DFT (PBEsol) predicts that trigonal MgZn5O6 (magnesium zinc oxide) in P31m has a Debye characteristic temperature from elastic data of 411.6 K.
HSE03 gives V2MoRe in F-43m (on the lattice of V2MoCr) a density of states N(E) averaged over approximately E_F ± 0.2 eV of 0.365 states/eV per atom and a mean Fermi speed of 7.415 10⁵ m/s.
PET-OMat-S+D3(BJ) (machine-learned potential) gives In3AlP2Sb2 in Pmm2 (on the lattice of In3AlAs2Sb2) (remark: without LO-TO splitting) a highest optical phonon frequency at Γ of 332 cm^-1.
rev-vdW-DF2 predicts that CaPS2Br in C2/m has a hole eff. mass (directional harmonic avg.) of 1.959 m_e.
MS-PBEl gives tetragonal Hf-Hg compound Hf5Hg in P4/mmm a density of states N(E) averaged over approximately E_F ± 0.2 eV of 1.147 states/eV per atom.
DFT (PBEsol) gives InGa2Al3As4Sb2 in Cm a lowest ω_opt(Γ) (< 0 if imaginary) of 38.92 cm^-1.
PBEsol+SOC gives tetragonal La-Ag-Al compound LaAg2Al2 in I4/mmm a calculated E_gap of 0.00 eV.
DFT (PBEsol) predicts that rhombohedral Cs2RbMg3H9 (cesium rubidium magnesium hydride) in R-3m (ε_[11-20] = -3%, uniaxial) has a lowest ω_opt(Γ) (< 0 if imaginary) of 57.20 cm^-1.
HISS gives orthorhombic Mg-Ru-Sn compound MgRuSn in Pmmm a density of states N(E) averaged over approximately E_F ± 0.2 eV of 0.332 states/eV per atom, a mean Fermi speed of 8.778 10⁵ m/s, an arithmetic mean of the Voigt and Reuss shear moduli of 59.45 GPa, an isotropic Young's modulus in the Voigt–Reuss–Hill (VRH) scheme of 150.8 GPa, an isotropic Poisson ratio (VRH) of 0.269 and a longitudinal wave speed c_L in a polycrystal of 5.267 km s⁻¹.
DFT (PBEsol) gives GaAlS3 in R3c a calculated E_gap of 1.61 eV.
PET-OMAD-S+D3(BJ) (machine-learned potential) predicts that cubic Ba2AlTaO6 (barium aluminum tantalum oxide) in Fm-3m (ε_[001] = +1.5%, uniaxial) has an orientation-averaged phonon thermal conductivity at 300 K of 9.170 W/m-K, a lattice thermal conductivity perpendicular to the c axis at 300 K of 9.374 W/m-K, a c-axis phonon thermal conductivity κ_ph at T = 300 K of 8.763 W/m-K and an average lattice thermal conductivity of the isotopically pure crystal at 300 K of 9.209 W/m-K.
DFT (r2SCAN) predicts that rhombohedral Al3As4BiGa2 in R3m has a mass density of 4.933 g/cm3, an average distance from each atom to its closest neighbor of 2.481 Å, an a of 4.104 Å, a lattice parameter c of 50.48 Å and a mean Bi-site bond distance (CN = 4) of 2.657 Å.
revM06 predicts that TeSe2 in R-3m (remark: doubtful) has a calculated E_gap of 1.43 eV.
DFT (r2SCAN) predicts that trigonal Hf2SSe3 in P-3m1 (remark: doubtful: it includes the strain energy of another functional's geometry) has a formation energy of -1.61 eV atom⁻¹.
SCAN gives rhombohedral AlGeTe2 in R-3m a density of states N(E) averaged over approximately E_F ± 0.2 eV of 0.329 states/eV per atom and a mean Fermi speed of 8.237 10⁵ m/s.
r²SCAN+rVV10 gives tetragonal GeMg3S4 in I-42m a hole eff. mass (directional harmonic avg.) of 0.884 m_e.
CHGNet 0.3.0 (machine-learned potential) predicts that monoclinic IrN2 (iridium nitride) in P21/c (remark: doubtful) has a lowest ω_opt(Γ) (< 0 if imaginary) of 71.68 cm^-1.
WC predicts that monoclinic CsH2RbS2 in Pm (remark: doubtful: it includes the strain energy of another functional's geometry) has a formation energy of -0.80 eV atom⁻¹.
PET-OMAD-S+D3(BJ) (machine-learned potential) gives hexagonal Al3As2P in P63mc (ε_[1-100] = -1%, uniaxial) an orientation-averaged phonon thermal conductivity at 300 K of 33.62 W/m-K, a lattice thermal conductivity perpendicular to the c axis at 300 K of 36.72 W/m-K, a c-axis phonon thermal conductivity κ_ph at T = 300 K of 27.44 W/m-K and an average lattice thermal conductivity of the isotopically pure crystal at 300 K of 33.62 W/m-K.
DFT (r2SCAN) gives Ag2ScBSe4 in I-4 a lowest ω_opt(Γ) (< 0 if imaginary) of 24.02 cm^-1.
DFT (r2SCAN) gives infinite-layer CuO2Sr a density of states N(E) averaged over approximately E_F ± 0.2 eV of 0.174 states/eV per atom, a mean Fermi speed of 6.911 10⁵ m/s, an unscreened plasma energy averaged over polarisation directions of 4.129 eV, a basal-plane Drude plasma energy ħω_p of 5.050 eV, an intraband plasma frequency ω_p (E ∥ c) of 0.397 eV and a direction-averaged ρλ of 20.47 10⁻¹⁶ Ω m².
OFR2 predicts that cubic V-W-Mo-Ru compound VWMoRu in F-43m has a formation energy of -0.07 eV atom⁻¹.
DFT (PBEsol) gives monoclinic N4SiSn2 in P21/m an effective mass of electrons of 0.21 m_e.
r²SCAN+SOC gives Cd3Hg2Te5 in R3m (remark: doubtful: the gap is so narrow that the bands may be crossed or inverted) a calculated E_gap of 0.05 eV.
sX-LDA predicts that trigonal AsGeNa in P3m1 has a calculated E_gap of 0.40 eV.
DFT-LDA gives IrPS in P213 (+3.6% uniaxial strain along [001], other dimensions held) a calculated minimum vertical band gap of 2.120 eV.
hybrid DFT (HSE06) predicts that orthorhombic K2CuAuO4 (potassium copper gold oxide) in Amm2 (with the lattice vectors of Rb2CuAuO4) has a calculated minimum vertical band gap of 2.736 eV.
DFT (r2SCAN) predicts that hexagonal Ti-Ag compound Ti3Ag in P63/mmc has a formation energy of 0.13 eV atom⁻¹.
DFT (PBEsol) predicts that orthorhombic Ti4N3 (titanium nitride) in Cmmm (-2.25% strain along the [010] axis, no transverse cell relaxation) (remark: without LO-TO splitting) has a highest optical phonon frequency at Γ of 671 cm^-1.
DFT (r2SCAN) gives cubic Ti-Ag-Ni-Al compound TiAgNiAl in F-43m a formation energy of -0.28 eV atom⁻¹.
DFT (r2SCAN) gives tetragonal HfTiSi (hafnium titanium silicide) in P4/nmm a density of states N(E) averaged over approximately E_F ± 0.2 eV of 0.794 states/eV per atom.
hybrid DFT (HSE06) gives trigonal Sr-Mg-Ag-In compound SrMgAg2In2 in P-3m1 (shear strain of +3% between the [1-100] and [0001] directions) a lowest ω_opt(Γ) (< 0 if imaginary) of 46.28 cm^-1.